## SiO$_{2}$(101) (α-cristobalite, single SiOH: 4.9 nm⁻²), Sn atom (bonded to 2 Cl, and to O of the surface) of intact adsorbed SnCl2, surface coverage 0.61 nm⁻²
HSE06 ΔSCF on r2SCAN+rVV10 geometries results
remark: its lab check passed, but had no case like this; its calibration, in a metal, may not carry over
BE(Sn 3d5/2) relative to E$_{vac}$ of the surface prior to adsorption (single-line experimental calibration): 493.30 eV